First-principles data

Pca2_1 Hf$_{0.5}$Zr$_{0.5}$O$_2$ (101) slab in vacuum (8 cation layers), polar axis along c, alternating Hf/Zr layers, 1 F⁻ added to the positive face and 1 F substituted for O on the negative face per 1×2 cell (74 Å²)
functional: r²SCAN on r²SCAN+rVV10 geometries
remark: not checked against measurements; includes the effect of the field from its faces' net charge; the bare film is only metastable
reaction energy per pair of surface charges added to the bare film, consuming HF and releasing H$_2$O (negative = favorable): -4.720 eV

Pmn21-HfO$_2$ (polar orthorhombic) as a freestanding (011) slab 5 cation layers thick, indexed on a 3.4 × 5.1 × 3.8 Å cell, with 2 × (O replaced by 2 F) on each face per 43 Å² cell, faces named by its polarization as cut
functional: PBEsol on r²SCAN+rVV10 geometries
remark: not checked against measurements; the film left that phase as it relaxed, and what it became depends on the search; rough, as the bare film leaves this phase
E$_{sub}$ per substitution of 2 F for one O on the pristine slab, using HF and producing H$_2$O (negative when energetically favoured): -1.674 eV

unsupported 8-cation-layer ZrO$_2$ (112) slab cleaved from the tetragonal P42/nmc phase, planes indexed using lattice constants 3.6, 3.6, 5.2 Å, after adsorption of 3 HF on each face of the 37 Å² cell
functional: r²SCAN on r²SCAN+rVV10 geometries
remark: not checked against measurements; the bare film is only metastable; it may have no barrier to the lower form; only metastable
E$_{ads}$ per HF on the clean slab (negative if exothermic): -2.094 eV